First-principles data

We ran r2SCAN on a Zn₄Sc₅La(110) slab in P4/mmm, no. 123 (slab thickness = 4.7 Å) and found that its work function is 3.46 eV.